crystal, symmetry, case, method, remark, result, experiment
trigonal Pb2Ti2Te5, #164, -, rVV10, -, electronic DOS in a window of about ±0.2 eV centered on the Fermi energy 0.662 states/eV per atom, -
rhombohedral bismuth monotelluride, #166, +0.5% isotropic strain within the (0001) plane, GGA-PBE, -, "electronic DOS in a window of about ±0.2 eV centered on the Fermi energy 0.667 states/eV per atom; strain energy per atom 0.340 meV per atom; average in-plane normal stress (+ tensile, − compressive) 0.354 GPa", -
cubic tungsten mononitride, #216, -, LDA, -, electronic DOS in a window of about ±0.2 eV centered on the Fermi energy 0.873 states/eV per atom; E − E(WC-type) 355.5 meV per atom, -
orthorhombic Pd2GeSi, #31, -1% isotropic strain within the (010) plane, GGA-PBEsol, -, "electronic DOS in a window of about ±0.2 eV centered on the Fermi energy 0.240 states/eV per atom; strain energy per atom 1.982 meV per atom; average in-plane normal stress (+ tensile, − compressive) -2.092 GPa", -
NiPtAgAl, P4mm, -, SCAN, -, electronic DOS in a window of about ±0.2 eV centered on the Fermi energy 0.411 states/eV per atom; mean Fermi velocity ⟨vF⟩ 5.710 10⁵ m/s, -
tetragonal SnCuO2, #99, -, revPBE+D3, -, electronic DOS in a window of about ±0.2 eV centered on the Fermi energy 0.396 states/eV per atom; mean Fermi velocity ⟨vF⟩ 3.482 10⁵ m/s, -
cubic NbAg, #221, -, PBE+rVV10L, -, electronic DOS in a window of about ±0.2 eV centered on the Fermi energy 0.855 states/eV per atom; mean Fermi velocity ⟨vF⟩ 3.549 10⁵ m/s; total-energy difference E − E_Cmmm 280.2 meV per atom, -
tetragonal Sr2TaSnO6, #123, -, r²SCAN, doubtful, electronic DOS in a window of about ±0.2 eV centered on the Fermi energy 0.108 states/eV per atom, -
tetragonal SrPd2BiP, #107, -, LDA (VWN), -, electronic DOS in a window of about ±0.2 eV centered on the Fermi energy 0.448 states/eV per atom, -
AlB2-type TiB2, P6/mmm, -, GGA-PBEsol, -, "electronic DOS in a window of about ±0.2 eV centered on the Fermi energy 0.129 states/eV per atom; direction-averaged Drude plasma frequency 3.627 eV; intraband plasma frequency ωp (E ∥ ab) 3.731 eV; bare c-axis plasma frequency ωp,c 3.410 eV; directionally averaged resistivity–mean free path product 22.65 10⁻¹⁶ Ω m²; ρλ figure of merit for basal-plane transport 20.75 10⁻¹⁶ Ω m²", -
ReSeTe, -, 2D sheet, GGA-PBE, -, electronic DOS in a window of about ±0.2 eV centered on the Fermi energy 0.886 states/eV per atom, -
trigonal AgIn, #156, uniaxially strained by +0.8% along [0001], revPBE, doubtful, electronic DOS in a window of about ±0.2 eV centered on the Fermi energy 0.324 states/eV per atom, -
tetragonal Pt2ZnAg, #123, -3% isotropic strain within the (001) plane, rSCAN, doubtful, electronic DOS in a window of about ±0.2 eV centered on the Fermi energy 0.465 states/eV per atom; mean Fermi velocity ⟨vF⟩ 5.693 10⁵ m/s, -
MnCo7, P4/mmm, -, GGA-PBEsol, -, electronic DOS in a window of about ±0.2 eV centered on the Fermi energy 1.480 states/eV per atom; spin polarization near EF -20.96 %; largest atomic spin magnetic moment 1.718 μ_B, -
orthorhombic Ta2GeTe, #44, "+3% (010) biaxial strain, out-of-plane dimension fixed", GGA-PBE, -, "electronic DOS in a window of about ±0.2 eV centered on the Fermi energy 0.266 states/eV per atom; mean Fermi velocity ⟨vF⟩ 3.753 10⁵ m/s; strain energy per atom 33.32 meV per atom; average in-plane normal stress (+ tensile, − compressive) 8.343 GPa", -
monoclinic TaNb4N5, #8, "uniaxial [001] strain of -3%, laterally clamped", r²SCAN, -, electronic DOS in a window of about ±0.2 eV centered on the Fermi energy 0.082 states/eV per atom; longitudinal stress in uniaxial tension (+) or compression (−) -23.97 GPa, -
monoclinic InGa, #12, -, GGA-PBEsol, -, electronic DOS in a window of about ±0.2 eV centered on the Fermi energy 0.398 states/eV per atom; mean Fermi velocity ⟨vF⟩ 13.77 10⁵ m/s; E − E(CsCl-type) 6.81 meV per atom, -
trigonal Zr2VCN2, #164, lattice parameters set to Ti2VCN2 values, LDA, doubtful, electronic DOS in a window of about ±0.2 eV centered on the Fermi energy 0.334 states/eV per atom, -
Ta, Im-3m, +1.6% uniaxial strain along [110], r²SCAN, -, electronic DOS in a window of about ±0.2 eV centered on the Fermi energy 1.273 states/eV per atom; mean Fermi velocity ⟨vF⟩ 6.074 10⁵ m/s; strain energy per atom 2.855 meV per atom; longitudinal stress in uniaxial tension (+) or compression (−) 3.237 GPa, -
tetragonal SrPbTi2S6, #123, at 3 GPa, GGA-PBEsol, -, electronic DOS in a window of about ±0.2 eV centered on the Fermi energy 0.285 states/eV per atom, -
BiSbO4, P-4m2, at 10 GPa, r²SCAN, -, electronic DOS in a window of about ±0.2 eV centered on the Fermi energy 0.058 states/eV per atom, -
face-centered cubic copper, -, -, revPBE, -, electronic DOS in a window of about ±0.2 eV centered on the Fermi energy 0.310 states/eV per atom; mean Fermi velocity ⟨vF⟩ 10.79 10⁵ m/s; Hill-averaged shear modulus GH 46.71 GPa; E_Hill 124.8 GPa; stiffness matrix element C11 158.8 GPa; stiffness matrix element C12 110.5 GPa, "shear modulus 46 GPa (fcc), Young's modulus 124 GPa (bulk), C11 170 GPa (fcc), C12 122.5 GPa (fcc, single crystal, listed beside 0 K calculations)"
HfTiGe2, Pmma, -2.4% uniaxial strain along [001], GGA-PBEsol, -, electronic DOS in a window of about ±0.2 eV centered on the Fermi energy 0.490 states/eV per atom; longitudinal stress in uniaxial tension (+) or compression (−) -2.132 GPa, -
orthorhombic BiIn3PAs3, #38, lattice parameters set to TlIn3PAs3 values, LDA, -, electronic DOS in a window of about ±0.2 eV centered on the Fermi energy 0.241 states/eV per atom, -
BaPbTi2S6, P4/mmm, -, revTPSS, -, electronic DOS in a window of about ±0.2 eV centered on the Fermi energy 0.246 states/eV per atom, -
hcp elemental cadmium, -, -, LDA, -, electronic DOS in a window of about ±0.2 eV centered on the Fermi energy 0.197 states/eV per atom, -
trigonal CdSiAsCl, #156, -, LDA, doubtful, electronic DOS in a window of about ±0.2 eV centered on the Fermi energy 0.227 states/eV per atom, -
tetragonal Ca2Cd6SiGe, #99, -, GGA-PBEsol, doubtful, electronic DOS in a window of about ±0.2 eV centered on the Fermi energy 0.354 states/eV per atom, -
orthorhombic ZrMoSiGe, #47, at 6 GPa, GGA-PBE, -, electronic DOS in a window of about ±0.2 eV centered on the Fermi energy 0.553 states/eV per atom; mean Fermi velocity ⟨vF⟩ 5.452 10⁵ m/s, -
tetragonal TiNb2CN2, #107, uniaxially strained by +1.6% along [001], r²SCAN, -, electronic DOS in a window of about ±0.2 eV centered on the Fermi energy 0.375 states/eV per atom, -
orthorhombic KInCu2O4, #38, -, GGA-PBE, -, electronic DOS in a window of about ±0.2 eV centered on the Fermi energy 0.335 states/eV per atom, -
orthorhombic IrMoO5, #38, -1.2% isotropic strain within the (001) plane, GGA-PBEsol, -, "electronic DOS in a window of about ±0.2 eV centered on the Fermi energy 0.259 states/eV per atom; strain energy per atom 7.402 meV per atom; average in-plane normal stress (+ tensile, − compressive) -7.398 GPa", -